DFT (r2SCAN) gives Ag2ZnO4 (space group Fd-3m, cubic) a heat of formation of -0.34 eV per atom. DFT (r2SCAN) predicts that Sr2Bi2O7 (space group Imma) has a heat of formation of -1.87 eV per atom. r²SCAN+rVV10 predicts that GaSnO2 (space group C2/m, monoclinic) has a heat of formation of -1.66 eV per atom. r²SCAN+rVV10 gives In2AsN (space group P3, trigonal) a heat of formation of -0.18 eV per atom. r²SCAN+rVV10 predicts that Mg3O2Se (space group Cmc21, orthorhombic) has a heat of formation of -2.38 eV per atom. DFT (r2SCAN) predicts that SrSc2O2 (space group P1, triclinic) (spin-paired calculation) has a heat of formation of -2.48 eV per atom. DFT (r2SCAN) predicts that Sc2Si (space group P-62m, hexagonal) has a heat of formation of -0.69 eV per atom. DFT (r2SCAN) gives LaFeRuGe2 (space group I-4m2) (no spin) a heat of formation of -0.47 eV per atom. r²SCAN+rVV10 gives GaCrGeS5 (space group P1, triclinic) a heat of formation of -0.72 eV per atom. DFT (r2SCAN) gives LaYH4 (space group R-3m, rhombohedral) a heat of formation of -0.74 eV per atom. DFT (r2SCAN) gives Ti3VMn2C (space group P4/mmm, tetragonal) a heat of formation of -0.37 eV per atom. DFT (r2SCAN) gives LiFe3Pd4Al8 (space group Pm-3m, cubic) a heat of formation of -0.57 eV per atom. r²SCAN+rVV10 predicts that Al2ZrS5 (space group R3m, rhombohedral) has a heat of formation of -1.44 eV per atom. r²SCAN+U+rVV10 predicts that Co11O9(TeO3)2 (space group P-1) has a heat of formation of -1.16 eV per atom. DFT (r2SCAN) gives TaW2N5 (space group Cmcm) a heat of formation of -0.64 eV per atom. r²SCAN+rVV10 predicts that GeSbBr8 (space group P-1, triclinic) has a heat of formation of -0.58 eV per atom.